DFT results

r2SCAN run on wurtzite lithium chloride finished: ε_inf = 2.39, ionic permittivity = 2.06, refractive index = 1.55, birefringence δ = 0.008, reflectance R (hν < E_g) = 0.046, electronic polarizability volume = 3.09 Å³ per formula unit; vs experiment: LiCl (Fm-3m): electronic permittivity 2.75 (optical), refractive index 1.662 (at 589 nm, 298 K)
r2SCAN run on GaCdON in Pca21 finished: ε_inf = 5.70, ionic permittivity = 5.60, refractive index = 2.39, birefringence δ = 0.027, reflectance R (hν < E_g) = 0.168, electronic polarizability volume = 7.82 Å³ per formula unit
r2SCAN+U run on AlCoLa2O6 in R-3 finished: ε_inf = 5.20, ionic permittivity = 18.8, refractive index = 2.28, birefringence δ = 0.022, reflectance R (hν < E_g) = 0.152, electronic polarizability volume = 15.2 Å³ per formula unit
r2SCAN run on AlScN2 in Pmc21 finished: ε_inf = 5.37, ionic permittivity = 6.52, refractive index = 2.32, birefringence δ = 0.081, reflectance R (hν < E_g) = 0.158, electronic polarizability volume = 6.88 Å³ per formula unit
HSE06 run on half-Heusler PtScSb finished: ε_inf = 14.7, refractive index = 3.83, birefringence δ = 0.000, reflectance R (hν < E_g) = 0.344, electronic polarizability volume = 12.5 Å³ per formula unit
r2SCAN+U and HSE06 run on V2AlScO6 in P1 finished: ε_inf = 4.50, ionic permittivity = 10.3, refractive index = 2.12, birefringence δ = 0.068, reflectance R (hν < E_g) = 0.129, electronic polarizability volume = 13.0 Å³ per formula unit
r2SCAN and HSE06 run on CuBaF4 in Cmc21 finished: ε_inf = 2.44, ionic permittivity = 8.48, refractive index = 1.56, birefringence δ = 0.043, reflectance R (hν < E_g) = 0.048, electronic polarizability volume = 6.66 Å³ per formula unit
HSE06 run on MoBa3O6 in C2/m finished: ε_inf = 4.20, refractive index = 2.05, birefringence δ = 0.019, reflectance R (hν < E_g) = 0.119, electronic polarizability volume = 20.8 Å³ per formula unit
r2SCAN run on calcite-type cadmium carbonate finished: ε_inf = 3.13, ionic permittivity = 6.62, refractive index = 1.77, birefringence δ = 0.221, reflectance R (hν < E_g) = 0.077, electronic polarizability volume = 5.70 Å³ per formula unit; vs experiment: refractive index 1.607 (calcite type, at 589 nm, along c)
HSE06 run on calcium carbonate-IIIb finished: ε_inf = 2.64, refractive index = 1.62, birefringence δ = 0.173, reflectance R (hν < E_g) = 0.056, electronic polarizability volume = 4.92 Å³ per formula unit; vs experiment: CaCO3 (calcite): refractive index 1.658 (at 589 nm, one index of a birefringent crystal); CaCO3 (calcite, R-3c): electronic permittivity 2.683 (in the basal plane, extrapolated from visible refractive index, refractive index dispersion), size of the birefringence 0.1721 (single crystal)
r2SCAN run on ZnMgO2 in P3m1 finished: ε_inf = 3.67, ionic permittivity = 7.28, refractive index = 1.92, birefringence δ = 0.037, reflectance R (hν < E_g) = 0.099, electronic polarizability volume = 4.81 Å³ per formula unit
HSE06 run on Al5As3S3 in Pmm2 finished: ε_inf = 5.96, refractive index = 2.44, birefringence δ = 0.089, reflectance R (hν < E_g) = 0.175, electronic polarizability volume = 37.4 Å³ per formula unit
HSE06 run on Co3NiO8 in R-3m finished: ε_inf = 8.31, refractive index = 2.88, birefringence δ = 1.484, reflectance R (hν < E_g) = 0.235, electronic polarizability volume = 20.0 Å³ per formula unit
r2SCAN run on ZnBa2TeO6 in R-3m (remark: has imaginary modes) finished: ε_inf = 3.95, refractive index = 1.99, birefringence δ = 0.012, reflectance R (hν < E_g) = 0.109, electronic polarizability volume = 16.7 Å³ per formula unit, maximum polar-mode LO frequency ω_LO = 752 cm⁻¹
r2SCAN run on AgInSnS4 in Imma finished: ε_inf = 7.45, ionic permittivity = 5.49, refractive index = 2.73, birefringence δ = 0.035, reflectance R (hν < E_g) = 0.215, electronic polarizability volume = 25.8 Å³ per formula unit
r2SCAN+U+rVV10 and HSE06 run on C4H20MnN2O10S2 in P-1 finished: ε_inf = 2.49, ionic permittivity = 2.87, refractive index = 1.58, birefringence δ = 0.052, reflectance R (hν < E_g) = 0.050, electronic polarizability volume = 25.9 Å³ per formula unit
HSE06 run on C14H14CoN2O8 in P-1 finished: ε_inf = 3.23, refractive index = 1.80, birefringence δ = 0.606, reflectance R (hν < E_g) = 0.081, electronic polarizability volume = 34.6 Å³ per formula unit
HSE06 run on LuRbS2 in R-3m finished: ε_inf = 4.41, refractive index = 2.10, birefringence δ = 0.181, reflectance R (hν < E_g) = 0.126, electronic polarizability volume = 13.0 Å³ per formula unit
r2SCAN+U and HSE06 run on FeBaKO3 in Cmce finished: ε_inf = 3.38, ionic permittivity = 11.1, refractive index = 1.84, birefringence δ = 0.044, reflectance R (hν < E_g) = 0.087, electronic polarizability volume = 11.3 Å³ per formula unit
HSE06 run on PtCaSr3O6 in R-3c finished: ε_inf = 3.99, refractive index = 2.00, birefringence δ = 0.062, reflectance R (hν < E_g) = 0.111, electronic polarizability volume = 18.7 Å³ per formula unit
HSE06 run on AlAg2SbTe4 in I-4 finished: ε_inf = 9.95, refractive index = 3.15, birefringence δ = 0.033, reflectance R (hν < E_g) = 0.269, electronic polarizability volume = 47.8 Å³ per formula unit
r2SCAN run on SrBeF4 in P21/c finished: ε_inf = 2.10, ionic permittivity = 5.17, refractive index = 1.45, birefringence δ = 0.010, reflectance R (hν < E_g) = 0.034, electronic polarizability volume = 4.73 Å³ per formula unit
HSE06 run on InGeO3 in P-31m finished: ε_inf = 3.62, refractive index = 1.90, birefringence δ = 0.069, reflectance R (hν < E_g) = 0.097, electronic polarizability volume = 8.11 Å³ per formula unit
r2SCAN run on Bi3TiSbO9 in P21 finished: ε_inf = 5.59, ionic permittivity = 45.0, refractive index = 2.36, birefringence δ = 0.072, reflectance R (hν < E_g) = 0.164, electronic polarizability volume = 26.9 Å³ per formula unit